Calculated properties

hybrid DFT (HSE06) predicts that a neutral Na vacancy in NaIn2GaI4 (space group P2/m) (32-atom cell, from the pure elements) (remark: doubtful: it includes the strain energy of another functional's geometry) has a defect formation energy of 2.43 eV.
hybrid DFT (HSE06) gives a (100)-oriented surface of orthorhombic Sr2HfS4 (space group Pbam) (7.3 Å film) a calculated smallest direct gap of 2.177 eV.
PET-OMAD-S (machine-learned potential) predicts that iodine replacing chlorine in tetragonal Sr2CuO2Cl2 (space group I4/mmm) (1 in 10) has a substitution energy of 1.48 eV.
hybrid DFT (HSE06) predicts that a (11-20)-oriented surface of hexagonal LaCo2 (space group P6/mmm) (9.7 Å film) (remark: doubtful) has a work function of 2.93 eV.
PET-OMat-S (machine-learned potential) gives monoclinic Li2NiO3 (space group C2/m) a volume of 8.1 Å³/atom.
DFT (r2SCAN) predicts that a neutral Pd vacancy in Pd2NiZn (space group P4/mmm) (32-atom cell, from the pure elements) (remark: doubtful) has a defect formation energy of 1.15 eV.
DFT (PBEsol) gives a (010)-oriented surface of orthorhombic ScAuSnS2Se (space group Cmcm) (14.0 Å film) an ionization energy of 4.87 eV.
DFT (PBEsol) predicts that a (11-20)-oriented surface of trigonal TaNb2VN4 (space group P3m1) (7.2 Å film) has a mean distance to the nearest neighbour of 2.071 Å, a distance between the film's outermost nuclei of 5.723 Å and a shortest distance between two atoms of 1.908 Å.